Simulation summary

SiO₂ on strained Si₀.₇₅Ge₀.₂₅(110) lattice-matched in plane to Si, Si atom (bonded to 4 O at 1.61 to 1.63 Å; 3.2 Å from the defect's centre; 2.4 Å into the amorphous SiO2 from the interface) at interstitial H (charge -1; at the interface) in a stack by PBEsol ΔSCF on HSE06 geometries (remark: atoms' shifts narrowly missed their lab check; one small model of the interface; the frozen core made Si's shifts 12% too large in test molecules) → Si 2p core-level shift (CLS) referenced to the same atom in the defect-free cell -0.42 eV, initial-state Si 2p binding energy shift relative to the same atom in the defect-free structure -0.41 eV, final-state (screening) contribution to the Si 2p binding energy shift relative to the same atom in the defect-free structure -0.01 eV
low-density non-crystalline InGaZnO₄ (mass density 5.53 g/cm³), O atom (bonded to 3 In and 1 Zn; 3.11 Å from the defect) at interstitial H (charge -1; as a hydroxyl; nearest metals In at 2.5 Å, In at 2.7 Å, Ga at 2.9 Å, In at 3.0 Å and Ga at 3.0 Å) by HSE06 on r2SCAN geometries (remark: such values missed their lab check; a learned potential made the glass; it may ionize in a larger cell; metals trap two of the electrons, and in HSE06 such forms are almost never as stable as charge +1) → ¹⁷O quadrupole coupling constant (C_Q) 2.45 MHz
gaseous P(SH)2, name: bis(sulfanyl)phosphorus by ωB97M-V//ωB97X-D3(BJ) → P 3p character of the orbital vacated on vertical ionization 64 %, S 3p character of the orbital vacated on vertical ionization 34 %, root-mean-square radius of the orbital emptied on vertical ionisation 1.9 Å
cubic rocksalt (B1) Zn₀.₆₇Mg₀.₃₃O doped with yttrium on 8.33% of the cation sites, charge-balanced by vacancies on 4.17% of the cation sites, cell and ions relaxed to zero stress, single Zn₂₆Mg₁₆Y₄O₄₈ SQS cell by r2SCAN+rVV10 → V/N_cation 19.81 Å3
vacancy-compensated Y-doped Pca2₁ Hf₀.₅Zr₀.₅O₂, Y on 6.25% of cation sites and vacancies on 1.56% of O sites, (111) epitaxial film, 0% biaxial strain, alloy modeled by one Hf₁₅Zr₁₅Y₂O₆₃ SQS, polarization reversal of 32 formula units along the lowest path found without constraints by r2SCAN+rVV10 (remark: not checked against measurements) → transition-state energy for polarization switching, relative to the initial polar state 41.9 meV per formula unit
gas-phase DEA channel Bi(SiH₃)₃ + e⁻ → Bi(SiH₃)₂⁻ + SiH₃ by CCSD(T)//ωB97X-D3(BJ) (remark: not checked against measurements) → thermochemical threshold at 0 K 0.28 eV
atomic F adsorbed on Si(111), with one F on each top Si atom, coverage 0.87 per nm² by rev-vdW-DF2//r2SCAN+rVV10 (remark: not checked against measurements; an idealized termination; a bond of the surface opens) → E_ads (negative for stable adsorption) -3.64 eV, adsorption energy with respect to 1/2 F₂(g) -2.46 eV
orthorhombic Hf0.5Zr0.5O2(100) on amorphous SiO2, Hf atom (bonded to 6 O at 1.99 to 2.30 Å and 1 Hf at 3.52 Å; 2.1 Å from the defect's centre; 4.0 Å into the orthorhombic Hf0.5Zr0.5O2 from the interface) at an O vacancy (charge -2; 5.7 Å into the orthorhombic Hf0.5Zr0.5O2 from the interface) in a stack by r2SCAN ΔSCF on HSE06 geometries (remark: atoms' shifts narrowly missed their lab check; one small model of the interface; the alloy is an ordered stand-in; the frozen core made Hf's shifts 21% too large in test molecules) → core-level Hf 4f binding-energy shift (relative to the mean line inside the orthorhombic Hf0.5Zr0.5O2 without the defect) -1.49 eV
isolated neutral F–Cd atom pair, most stable electronic state found, E = 0 for the dissociated atoms by scalar-relativistic PBE0 (remark: not checked against measurements) → interaction energy at a separation of 1.8 Å -2.156 eV
dried amorphous SiO₂ surface with strained, exposed Si and a free OH density of 1.4 nm⁻², surface Si atom (bonded to 4 O, and to O of the adsorbate; 1.5 Å below the adsorbate-free surface's top heavy atom) beside intact adsorbed BuPO3H2, adsorbate coverage of 0.69 per nm² by r2SCAN on r2SCAN+rVV10 geometries (remark: one small patch, and a learned potential made the glass; the surface is metastable, as it has a lower form; at best metastable, as a reacted form is lower) → ground-state partial charge on Si from Bader analysis 3.23 e, final-state partial charge on Si from Bader analysis, including the charge of the core hole 3.36 e
surface-hydroxylated m-HfO₂(1̄11) (2.3 OH_t and 2.3 OH_br per nm²), O atom (bonded to S, and to Hf of the surface; one of 2 alike) of intact adsorbed MeSO3H, adsorbate coverage of 0.76 per nm² by HSE06 ΔSCF on r2SCAN+rVV10 geometries (remark: its lab check passed, but had no case like this; at best metastable, as a reacted form is lower) → O 1s XPS peak position on a binding-energy scale zeroed at the adsorbate-free surface's vacuum level and calibrated with one measured line 538.47 eV, O 1s BE shift from the substrate signal 3.28 eV
SiHCl2 adsorbed on Ni(111) by rev-vdW-DF2 (remark: some starts fell apart, so it may be short-lived) → q_ads (Bader) -0.03 e, work function change upon adsorption at one adsorbate per 0.85 nm² -0.20 eV, highest harmonic wavenumber of the adsorbate 2127 cm⁻¹
corundum-type gallia, lithium interstitial defect, charge state +1, free-carrier scattering neglected, defect concentration 1 × 10²⁰ cm⁻³, T = 300 K, RTA by HSE06 (partly with r2SCAN force constants) + T-matrix and Boltzmann transport (remark: the same calculation in r2SCAN missed its lab check on dopants that give free carriers; the defect's scattering is probably a little low) → frequency up to which the spectral thermal conductivity integrates to 50% of κ_lat 2.5 THz, phonon MFP Λ at κ_cum/κ_L = 50% 61 nm
nickel monosilicide in Pnma, no. 62, substitutional antimony impurity at the nickel site by RPBE + defect scattering theory (remark: not checked against measurements) → isotropic average of the dilute-limit defect resistivity per at.% 23.2 μΩ cm per at.%
bare Rh(111), surface Rh atom (bonded to 9 Rh, and to Cl of the adsorbate; level with the adsorbate-free surface's top heavy atom; one of 6 alike) beside intact adsorbed TiCl4, coverage 1.01 per nm² by r2SCAN on r2SCAN+rVV10 geometries → ground-state partial charge on Rh from Bader analysis 0.06 e, final-state partial charge on Rh from Bader analysis, including the charge of the core hole -0.06 e, difference between the highest and lowest initial-state Rh 3d5/2 shifts of like atoms 0.13 eV
SF6 adsorbed on bare α-Al2O3(0001), coverage 0.73 per nm², intact by RPBE-D3//r2SCAN+rVV10 (remark: not checked against measurements) → E_ads (negative for stable adsorption) -0.29 eV
N at the Σ9 (114)[1-10] symmetric tilt grain boundary in fcc Ir, most stable interstitial site, one solute atom per 1.25 nm² by DFT-r2SCAN (remark: this method missed its lab check) → segregation energy relative to an interstitial site in bulk Ir (negative = favorable segregation) -1.55 eV
the gas-phase ion-pair formation e⁻ + WCl(NH2) → W(NH2)⁺ + Cl⁻ + e⁻ by CCSD(T)//ωB97X-D3(BJ) (remark: not checked against measurements; a ground state's spin is unsure) → thermochemical threshold at 0 K 7.89 eV
gaseous Co(dmap)2, dmap: 1-dimethylamino-2-propoxo by PBE0-D3(BJ) → energy of the quartet relative to the doublet 11.3 kJ/mol
molybdenum in Im3̄m, no. 229, Mo-site Ti impurity at the edge dislocation (b = 1/2⟨111⟩), slip vector 1/2⟨111⟩ on (110), line sense along ⟨112⟩, one defect per 7.7 Å of dislocation length by RPBE on PBEsol geometries (remark: the same calculation in r2SCAN missed its lab check in other metals) → defect–dislocation binding energy, positive for attraction 0.14 eV
layered hexagonal (held flat) Al0.75Sc0.25N with La on 8.33% of the cation sites, stress-free, one quasi-random Al32Sc12La4N48 cell by r2SCAN+rVV10 → V/N_cation 23.05 Å3, unit-cell c/a ratio 1.253
ferroelectric lithium metatantalate in R3c, no. 161, nickel interstitial defect by DFT-r2SCAN → d_NN(Ni–O) at q = +4 1.85 Å, d_NN(Ni–O) at q = +3 1.88 Å, d_NN(Ni–O) at q = +2 2.04 Å, d_NN(Ni–O) at q = 0 1.82 Å
bare (111) face of copper, reaction HfCl4 → HfCl3* + Cl* at a full inhibitor layer of acetic acid (bound by AcOH → C2H3O2* + ½ H2; 6.7 per nm²), lateral cell area 1.48 nm², under 10 Pa of gas by transition-state theory on rev-vdW-DF2//r2SCAN+rVV10 (remark: not checked against measurements; from a constrained structure, not a true saddle; the inhibitors move aside, over an unknown barrier; the top may be a constrained point on the way into the layer; with estimated vibrations) → Arrhenius activation energy for reaction from the adsorbed state (250 °C) 0.42 eV, log10 of the first-order rate constant for reaction of the adsorbed species, in s⁻¹, at 250 °C 9.4, common logarithm of the rate coefficient for the reverse process (per second) at 250 °C 0.9, log10 of the reaction probability per surface collision at 250 °C -1.2
vacancy-compensated La-doped Pca2₁ Hf₀.₅Zr₀.₅O₂, La on 12.5% of cation sites and vacancies on 3.12% of O sites, (001) film, +2% biaxial strain, one Hf₁₄Zr₁₄La₄O₆₂ SQS by r2SCAN+rVV10 (remark: the polar phase is strongly distorted) → mean La charge state from Bader partitioning, positive for electron loss 2.16 e, mean Hf charge state from Bader partitioning, positive for electron loss 2.73 e, mean Zr charge state from Bader partitioning, positive for electron loss 2.67 e, mean O charge state from Bader partitioning, positive for electron loss -1.36 e
bixbyite indium sesquioxide, indium monovacancy, charge +2, spin 3/2, on the In site with 6 O at a mean 2.19 Å, about C2 symmetry, nucleus: In with 6 O at 2.13 to 2.20 Å, 2.17 Å from the atom with the most spin, mean of 2 alike by DD-PBE0 on HSE06 geometries (remark: a lower, rearranged state exists; the state is in doubt; the ground state is unsure; the isotropic part lacks core polarization) → isotropic part of the ¹¹⁵In hyperfine interaction -39.2 MHz, ¹¹⁵In anisotropic HF coupling A_aniso (A∥ = A_iso + 2A_aniso) 0.32 MHz
Sc₇Cl₁₂ in R3̄, no. 148 by optB88-vdW//rev-vdW-DF2 (remark: not checked against measurements; has imaginary modes; open d shells are described poorly without a U) → formation energy -2.05 eV per atom
β-trisilicon tetranitride, substitutional carbon impurity at the nitrogen site paired with a substitutional carbon impurity at the silicon site, charge -1, on the N site with 3 Si at 1.73 to 1.74 Å, atom: C with 1 C at 1.37 Å and 2 N at 1.46 Å, part of the defect by DFT-r2SCAN → ground-state q_Bader(C) 0.63 e
wolfram in Im3̄m, no. 229, carbon interstitial defect, lowest-energy site, C coordinated by 6 W, C from CH₄ with H₂ released by PBEsol on rescaled r2SCAN geometries (remark: the same calculation in r2SCAN missed its lab check on heats of solution) → E_sol (no ZPE) 3.29 eV, ΔE_sol (with r2SCAN ZPE correction) 2.76 eV
the aqueous reaction H3PO4 + Si(OH)3(OSiF2(OSi(OH)3)) → SiF2(OSi(OH)3)(OP(O)(OH)2) + Si(OH)4, undissociated molecules at 1 mol/L in pure water, no explicit solvent by r2SCAN-D4/SMD//B3LYP-D4 (remark: checked against only a few measurements) → Gibbs free energy of reaction at 25 °C 15.4 kJ mol⁻¹
the gas-phase reaction TiCl3(SH) → TiCl3 + SH by r2SCAN-D4//PBE0-D3(BJ) (remark: not checked against measurements) → DH_298 (bond dissociation enthalpy) 295.1 kJ mol⁻¹
gaseous Pb2Br4, the dimer of PbBr2, from the crystal with space group Pnma, 4 formula units per primitive cell by rev-vdW-DF2 → μ 3.95 D, lowest harmonic wavenumber 29 cm⁻¹
pair of bare Ta(110) and, as its reference, amorphous SiO₂ with 4.1 OH/nm², initial uptake of MoCl5 with no inhibitor, precursor supplied at 10 Pa by transition-state theory on r2SCAN+rVV10 (no better than guessing on published processes) (remark: this method missed its lab check on sticking probabilities; first steps on ideal surfaces, not a film's selectivity; one patch of a glass that a learned potential made; the slab has a lower form; this approach missed its lab check on selectivity; uptake on SiO2 may be too low; uptake on Ta(110) may be too high) → orders of magnitude by which uptake on Ta(110) is faster than on SiO₂ at 250 °C 1.0, orders of magnitude by which uptake on Ta(110) is faster than on SiO₂ at 400 °C 1.8, orders of magnitude by which uptake on Ta(110) is faster than on SiO₂ at 550 °C 2.2